Calculated properties

Sc5SbSe5 (space group C2/m, monoclinic), (001) surface plane, terminated by half a layer of Se, with Sc and Se beneath; r²SCAN; mean in-plane tensile surface stress 0.2 N/m